Q: What does GGA-PBEsol give for LaScSe2 (R-3m)?
A: The ρ is 6.121 g/cm³, the mean distance to the closest neighbouring atom is 2.790 angstrom, the lattice parameter a is 3.975 angstrom, the unit-cell edge length c is 20.33 angstrom and the mean La-site bond distance (CN = 6) is 2.997 angstrom.